At the MACE-MPA-0+D3(BJ) (machine-learned potential) level, Mg5OSe4 [I-4m2] shows a Voigt–Reuss–Hill shear modulus of 21.22 GPa, a Hill-averaged Young's modulus of 56.25 GPa, a stiffness matrix element C11 of 96.83 GPa, a stiffness matrix element C12 of 41.08 GPa, a stiffness matrix element C13 of 38.39 GPa and a stiffness matrix element C33 of 64.72 GPa.

At the PET-OMat-S+D3(BJ) (machine-learned potential) level, LuAlCl6 [C2] shows a cell volume per atom of 25 Å³/atom.